r2SCAN+rVV10 gives the reaction O-SiMe3* + NH3 → O-H* + SiMe3(NH2) (inhibitor's displacement; following O-H* + SiMe3(NMe2) → O-SiMe3* + HNMe2; the grafted Si is bonded to one O of the surface) on α-cristobalite SiO2(101) with 4.9 single silanols per nm² (1.63 nm² cell) a R(H-O) in the transition-state geometry, new bond of 2.19 Å, a R(Si-N) in the transition-state geometry, new bond of 1.90 Å, a d(Si–O) at the TS (bond cleaved) of 2.27 Å, a d(H–N) at the TS (bond cleaved) of 1.02 Å and a lower bound on ν_imag at the transition state of 82 1/cm.